- 4H-CSi, manganese in an interstitial position (Mn(i)): DFT-r2SCAN shortest Mn–C separation, defect charge +2 2.11 Å, shortest Mn–Si separation, defect charge +1 2.09 Å, shortest Mn–C separation, defect charge 0 1.94 Å, shortest Mn–C separation, defect charge -1 1.89 Å